{"formula": "Sn (100) on a BeAl2O4 (100) substrate", "xc": "r2SCAN+rVV10", "interfacial distance [angstrom]": 2.22}
{"formula": "PdGa/CdTe (110)", "xc": "r2SCAN with HSE06 band edges", "remark": "this method failed its lab check", "n-type SBH [eV]": 0.23, "p-type SBH [eV]": 1.02}